Calculations on Ac2SeS2 (space group P-3m1) with r2SCAN+D4 yield a D_calc of 6.52 g/cm³ and an E_compound − E_competing phases of 22 meV atom⁻¹. With r²SCAN, we obtain for Nb₂PdB₆ (space group P6/mmm) a magnetization M of 0.0 Bohr magnetons per atom. Calculations on EuPt₂Al₂ (space group P4/nmm) with r²SCAN yield a cell volume per atom of 19 A^3/atom. Calculations on HgBO₂ (space group P1̄) with r2SCAN+rVV10 yield a heat of formation of -1.7 eV atom⁻¹.